the gas-phase dissociation SiCl2(SMe2)⁺ → SiCl(SMe2)⁺ + Cl; ωB97M-V//ωB97X-D3(BJ) (remark: not checked against measurements); dissociation energy at 0 K: 2.76 eV
an adatom of Bi on free-standing monolayer 1T-HfSe2; r2SCAN+rVV10 (remark: depends on the cell's size; the carrier is lower when delocalised; such values missed their lab check); (-/0) CTL above the VBM: 1.25 eV; (-/0) CTL below the CBM: -0.29 eV; vacuum-aligned ε(0/-1): -4.65 eV
SiO<sub>2</sub> (space group No. 152), α-quartz structure, in biaxial tension in (11-20), equal strains in the plane, free along its normal; r2SCAN meta-GGA (remark: past the first instability in r2SCAN); effective elastic constant of the slowest sound wave at a biaxial strain of 26%: -149.3 GPa
an isolated pair of neutral Ca and Sc atoms, lowest electronic state found, relative to the separate atoms; scalar-relativistic PBE0 (remark: not checked against measurements); potential energy of interaction with the atoms 1.1 Å apart: 58.29 eV; potential energy of interaction with the atoms 1.2 Å apart: 39.89 eV; potential energy of interaction with the atoms 1.3 Å apart: 27.45 eV; potential energy of interaction with the atoms 1.4 Å apart: 18.86 eV; potential energy of interaction with the atoms 1.5 Å apart: 12.94 eV; potential energy of interaction with the atoms 1.6 Å apart: 8.911 eV
Si(111) with a full monolayer of H in on-top sites, gain peak (mostly the Si-H stretch of SiH bonded to three Si; the lower in wavenumber of 2 such) in the infrared difference spectrum (after less before, reacting groups only, field normal to the surface, 20 cm-1 line width) of the step Si-H* + Hf(NEtMe)4 → Si-Hf(NEtMe)3* + HNEtMe, 1.2 nm² cell; r2SCAN+rVV10 (remark: not checked against measurements; this method's intensities are noisy on Si and Ge, and weak ones by twofold or more; the product may have lower forms); IR intensity increase ΔI per cell, as one line of the same peak height: 22 km/mol
a single Rh adatom at an A step (with a square microfacet) of Ru(0001); DFT (PBEsol); minimum Ru distance at the step's foot: 2.51 Å; Bader atomic charge at the step foot: -0.19 e; absolute value of the Hirshfeld magnetic moment at the step's foot: 0.00 μB
dangling bond of C3≡Si• type near the Al<sub>2</sub>O<sub>3</sub>/4H-SiC(0001) interface, 0.8 Å into the 4H-SiC from interface 1, the Si face, (0001), of 4H-SiC against Al2O3, total charge +1, reaction: Si-H + H in a bond of the channel → bare Si + H2; HISS (remark: one path at one site in one model; an end point may not be fully relaxed; more than one step, with one saddle converged; the path dips below its end; the same calculation in HSE06 missed its lab check); reverse activation energy: 0.53 eV
cyclo[C(CH2CH3)(Si)CHCHCHCH] adsorbed on Ni/Si-terminated NiSi(010) (axes b < a < c); optB88-vdW//rev-vdW-DF2 (remark: the same calculation in rev-vdW-DF2 missed its lab check); energy of formation from CH<sub>4</sub>(g), SiH<sub>4</sub>(g) and H<sub>2</sub>(g): 5.32 eV
wurtzite InN (space group No. 186), Ru interstitial; HSE06 + a hydrogenic model with r2SCAN's band mass (remark: an unsure finite-size correction; a lower state may be missing; less sure for a partly filled d or f shell; this method missed its lab check); (+/2+) CTL above the VBM: 0.66 eV; (+/2+) CTL below the CBM: 0.02 eV; (0/+) CTL above the VBM: 0.68 eV; (0/+) CTL below the CBM: 0.00 eV
reaction 3 [AlCl3]2(g) + 1/2 [ScI3]2(g) + 6 H2(g) → Al3Sc(s) + 3 AlCl2I(g) + 12 HCl(g); ωB97M-V with measured sublimation enthalpies and rev-vdW-DF2's formation energy of the solid (remark: this method missed its lab check); reaction enthalpy at 298 K: 16.60 eV
gaseous Rh(C5Me5), name: (pentamethylcyclopentadienyl)rhodium; ωB97M-V//ωB97X-D3(BJ) (remark: the singlet is spin-contaminated, so the true gap is probably about twice this); singlet–triplet splitting ΔE<sub>ST</sub> (singlet minus triplet, no ZPE): 0.23 eV
Ni(tmeda)Cl<sub>2</sub>* + AlH<sub>2</sub>* → Ni(tmeda)Cl* + AlH<sub>2</sub>Cl* on the Al/Ni-terminated NiAl(110) surface, tmeda: tetramethylethylenediamine; r2SCAN+rVV10//rev-vdW-DF2 (remark: this method puts whole depositions too far uphill); Δ<sub>r</sub>E for separately adsorbed species: -1.17 eV
Mo(110), with half a layer of O in threefold hollows (2×1), surface Mo atom (bonded to O and 10 Mo, and to C and O of the adsorbate; 1.1 Å below the adsorbate-free surface's top heavy atom; one of 2 alike) beside reacted Mo(CO)6 (split into C5MoO5 (on Mo and O) and CO (on Mo)), coverage 0.89 per nm²; PBEsol ΔSCF on r2SCAN+rVV10 geometries (remark: its lab check passed, but had no case like this; other products may be lower); Mo 3d5/2 core-level binding energy relative to E<sub>F</sub> (calibrated against one experimental peak): 228.04 eV; ΔE<sub>B</sub>(Mo 3d5/2) relative to the substrate line: 0.15 eV
pristine cobalt (0001) substrate, Si atom (in SiH; bonded to H, and to 3 Co of the surface) of reacted SiH2I2 (split into SiH (on Co), H (on Co) and 2 × I (on Co)), coverage 1.19 per nm²; r2SCAN on r2SCAN+rVV10 geometries (remark: other products may be lower); ground-state Bader charge of Si: 0.94 e; Bader charge on Si in the core-hole state, including the charge of the hole: -0.06 e; extra electrons in the adsorbate's Bader volumes with the core hole relative to the ground state (overestimate of charge transfer): 1.65
the gas-phase dissociative ionization e⁻ + CH2CHO → HCO⁺ + CH2 + 2 e⁻, parent molecule: vinoxy radical; B2GP-PLYP-D3(BJ)//ωB97X-D3(BJ) (remark: not checked against measurements); thermochemical reaction threshold ΔE(0 K): 12.31 eV
ruthenium incorporated at one Si lattice site 3.2 Å beneath the Mo<sub>3</sub>Si(110) surface (Si-terminated); rev-vdW-DF2 (remark: this method missed its lab check on pure metals); substitutional formation energy E<sub>form</sub> (Ru supplied by solid ruthenium, Si removed to solid silicon): 1.69 eV
acetylacetone (enol) adsorbed on hydroxylated monoclinic HfO2(-111), with 2.3 terminal OH, 2.3 bridging OH and 2.3 H2O per nm², coverage 0.76 per nm², intact; RPA+rSE@PBEsol//r2SCAN+rVV10 (remark: not checked against measurements; at best metastable, as a reacted form is lower in r2SCAN+rVV10); E<sub>slab</sub>+ads − E<sub>slab</sub> − E<sub>ads</sub>,free: -1.24 eV
Nb<sub>4</sub>N<sub>3</sub> (space group No. 139), vacancy-mediated Ru diffusion, on Nb's site, paired with a vacancy of Nb; r2SCAN meta-GGA; ruthenium Bader net charge in the minimum-energy state: 0.29 e; magnetic moment of Ru in the lowest-energy state: 0.0 μB; ground-state relaxation volume: -6.6 Å³; shortest Ru-N distance in the lowest-energy state: 2.12 Å
β-Si<sub>3</sub>N<sub>4</sub> (space group No. 176), C on the Si site complexed with Ti on the Si site, charge +1, C1 symmetry, local vibrational mode: the highest of 2, mainly a stretch of N-C; PBEsol at r2SCAN's lattice; vibrational frequency in the harmonic approximation: 1312 cm^-1
AlCl3 on a-Al2O3 with 7.2 F per nm², coverage 0.90 per nm², intact; rev-vdW-DF2//r2SCAN+rVV10 (remark: not checked against measurements; one small patch, and a learned potential made the glass; counts from the monomer, though the vapour can be largely dimers; the surface is metastable, as it has a lower form; a bond of the surface opens); E<sub>slab</sub>+ads − E<sub>slab</sub> − E<sub>ads</sub>,free: -1.74 eV
bilayer of GaSe-type Ga2SSe (Se-Ga-Ga-S from the bottom) on H-MoTe2 in AbA BccB stacking, sites lettered from the bottom, anions in capitals, strained to a common lattice; rev-vdW-DF2 (remark: not checked against measurements; sensitive to the choice of valence shells); vdW gap d<sub>vdW</sub> (atomic plane to atomic plane): 3.323 Å
amorphous In-Ga-Zn-O (In:Ga:Zn = 1:2:1), In atom (neighbours O at 2.09, 2.18, 2.20, 2.22 and 2.23 Å; nearest metal Ga at 3.26 Å; 2.3 Å from the defect) at an O vacancy (charge +1; the missing O was bonded to 2 In and 1 Ga; nearest metals Ga at 1.9 Å, In at 2.2 Å, In at 2.3 Å, Zn at 2.9 Å and In at 3.7 Å); LAK on r2SCAN geometries (remark: a learned potential made the glass; this form is never the stable one in HSE06); atomic s spin population ρ<sub>s</sub> in the PAW sphere: 0.005 electrons; p component of the local spin magnetization in the PAW sphere: 0.004 electrons; d-orbital spin population in the atom's PAW sphere: 0.005 electrons
cubic Y2O3 (space group Ia-3), interstitial H, charge 0, spin 1/2, about C3 symmetry, nucleus: H with 6 O at 2.43 to 2.51 Å and 4 Y at 2.44 to 2.48 Å, part of the defect and with the most spin; PBEsol on HSE06 geometries (remark: this charge is never the stable one); isotropic hyperfine constant a of the ¹H nucleus: 911 MHz; ¹H dipolar hyperfine coupling T (A∥ = a<sub>iso</sub> + 2T): 0.70 MHz; spin density integrated over the atom's Voronoi cell: 0.522 electrons
the reaction Ta(CH3O)* + H* → Ta* + CH3OH* on Al-terminated Al3Ta(110); harmonic transition-state theory on RPBE//rev-vdW-DF2 (remark: only an estimate, as no saddle converged); lg(k<sub>f</sub>/s⁻¹) at 200 °C, site-normalised, unit coverages: -10.7; lg(k<sub>f</sub>/s⁻¹) at 300 °C, site-normalised, unit coverages: -6.7; lg(k<sub>f</sub>/s⁻¹) at 400 °C, site-normalised, unit coverages: -3.8; log10 of the reverse rate constant in s⁻¹ at 300 °C, per site at unit coverages: 8.5
Ir–F bond scission in IrF* to give Ir* and F* on O-modified Ir(211) (11.0 O adatoms per nm²), 1.09 nm² cell; r2SCAN+rVV10//rev-vdW-DF2 (remark: the same calculation in rev-vdW-DF2 missed its lab check on clean surfaces' barriers; the layer rearranges into a higher form than its reference, and a lower one may exist; an adsorbed state may be short-lived; the barrier may be too high, as the path starts above the reactants' lowest state; the search may have missed a lower arrangement of the layer); reverse barrier height, E<sub>b</sub>,rev, from products at infinite separation on the surface: 0.30 eV
gas-phase reaction [Au(Me-amd)]2 → 2 Au(Me-amd), Me-amd: N,N'-dimethylacetamidinato; PBE0-D3(BJ) (remark: not checked against measurements); enthalpy of dissociation at 298 K: 468.2 kJ mol⁻¹; reaction entropy ΔS<sub>r</sub> (298 K, 1 bar): 225 J/(mol K)
HfO2 on GaN(0001), O atom (bonded to 1 Ga at 1.91 Å and 2 Hf at 2.08 to 2.19 Å; 1.0 Å into the amorphous HfO2 from the interface at the Ga face (0001) of GaN) in a stack; HSE06 hybrid DFT (remark: one small model of the interface); q<sub>IAO</sub>(O) in the ground state: -0.79 e
K atom dissolved interstitially in amorphous TiSi<sub>2</sub>O<sub>6</sub>, charge +1, Fermi level at mid-gap, mean over cells' lowest sites; r2SCAN+rVV10 on r2SCAN geometries (remark: not checked against measurements; a learned potential made the glass); solution energy with respect to elemental bulk K: -3.81 eV; insertion energy relative to an isolated K atom: -4.73 eV
a-InGaZnO<sub>4</sub>, Zn atom (neighbours O at 1.99, 1.99, 1.99 and 2.00 Å; nearest metal Zn at 2.81 Å; 4.59 Å from the defect) at an O vacancy (charge +1; the missing O was bonded to 1 In, 1 Ga and 2 Zn; nearest metals Ga at 1.9 Å, Zn at 2.3 Å, In at 2.4 Å, Zn at 2.4 Å and In at 3.6 Å); r2SCAN meta-GGA (remark: a learned potential made the glass; it may ionize in a larger cell; this form is never the stable one in HSE06); atomic s spin population ρ<sub>s</sub> in the PAW sphere: 0.004 electrons; p component of the local spin magnetization in the PAW sphere: 0.003 electrons; d-orbital spin population in the atom's PAW sphere: 0.001 electrons
*(CH<sub>3</sub>)<sub>3</sub>CN → *CH<sub>3</sub>C(CH<sub>3</sub>)CH<sub>3</sub> + *N on t-WSi<sub>2</sub>(112) (tetragonal phase, Si-terminated); rev-vdW-DF2 (remark: this method missed its lab check; the saddle is mainly another motion than the bond's breaking); E<sub>TS</sub> − E<sub>IS</sub>, with the adsorbed reactant as initial state: 1.47 eV
polar orthorhombic (Pca21) ZrO<sub>2</sub> with Gd on 6.25% of the cation sites and compensating vacancies on 1.56% of the O sites, (001) film at -1% biaxial strain, one quasi-random Zr30Gd2O63 cell, uniform polarization reversal with the polar and spacer layers swapping roles; DFT (PBEsol) (remark: the same calculation in r2SCAN+rVV10 missed its lab check; real films switch at far lower fields); intrinsic coercive field from the maximum slope of the switching path, forward: 5.3 MV/cm; intrinsic coercive field from the maximum slope of the switching path, backward: 4.7 MV/cm
slab model of the orthorhombic Pbcn Hf<sub>0.5</sub>Zr<sub>0.5</sub>O<sub>2</sub> (111) surface (free-standing, 3 cation layers), indexed on a 4.9 × 5.7 × 5.2 Å cell, Hf and Zr in alternate planes, bare; r2SCAN on r2SCAN+rVV10 geometries (remark: not checked against measurements; it may have no barrier to the lower form; only metastable); specific surface energy (mean of both faces): 1.4 J m⁻²; energy with respect to the bulk monoclinic (P21/c) phase: 806.0 meV per cation; abs. face-to-face vacuum-level offset: 0.09 eV